Ti3YN4 (Pm-3m) was studied in PET-OMAD-S (machine-learned potential), where its shear modulus (Hill average) equals 165.9 GPa, its Young's modulus (Hill average) equals 406.3 GPa, its highest zone-centre vibration of the computed cell equals 721.6 cm⁻¹, its energy of mixing from YN and TiN in the Fm-3m structure equals 211.2 meV/atom, its Poisson's ratio (Hill average) equals 0.225 and its longitudinal speed of sound in a polycrystal equals 9.074 km/s.

GeSi3 (Fmm2) (-1% uniaxial strain along [100]) was studied in DFT (PBEsol), where its shear modulus (Hill average) equals 42.46 GPa, its Young's modulus (Hill average) equals 108.7 GPa, its energy relative to the unstrained cell equals 1.070 meV/atom, its uniaxial stress, positive in tension equals -1.625 GPa, its Poisson's ratio (Hill average) equals 0.280 and its longitudinal speed of sound in a polycrystal equals 6.796 km/s.